First-principles data

PBE run on Al₂InN₆Sc₃ (Cm), biaxial ε∥ = -0.75%, (001) plane finished: electron effective mass m* = 0.49 m₀
PBE run on NbO₄Sc (P4̄m2) (remark: doubtful) finished: electron effective mass m* = 0.64 m₀
PBE run on Li2CdSiTe4 (I-4), +6.75% shear strain between [100] and [001] (remark: doubtful) finished: electron effective mass m* = 0.62 m₀
PBE run on Ga4AsP3 (P-43m), +2.4% uniaxial strain along [110] finished: electron effective mass m* = 0.08 m₀
AM05 run on CrMoO6 (P21/m) finished: electron effective mass m* = 1.54 m₀
PBEsol run on beta-Si3N4 (P63/m), -2.4% uniaxial strain along [1-100] finished: electron effective mass m* = 0.50 m₀ [experiment: Si3N4 (amorphous): electron mass 0.5 m_e (film, approximate value)]
GFN1-xTB (tight binding) run on 14H-CSi, biaxial ε∥ = -0.75%, (101̄0) plane finished: electron effective mass m* = 0.64 m₀ [experiment: unstrained CSi (α, wurtzite, P63mc): electron mass 0.6 m_e]
PBE+D3 run on KAgAlF5 (Pmmm), +2.25% shear strain between [001] and [100] finished: electron effective mass m* = 0.68 m₀
r2SCAN run on GeO₈SiSn₂ (Immm), biaxial ε∥ = +1%, (001) plane finished: electron effective mass m* = 0.22 m₀
r2SCAN+rVV10 run on anatase O₂Ti, biaxial ε∥ = -3%, (110) plane finished: electron effective mass m* = 0.58 m₀ [experiment: unstrained O2Ti (anatase, I41/amd): electron mass 1 m_e (smallest effective mass, slightly oxygen-deficient)]
PBE+D3(BJ) run on Li₂O₅Sn₂ (Ccc2), +1% axial strain in the [010] direction finished: electron effective mass m* = 0.43 m₀
PBE+D3 run on In₂SSe (P6̄m2) finished: electron effective mass m* = 0.09 m₀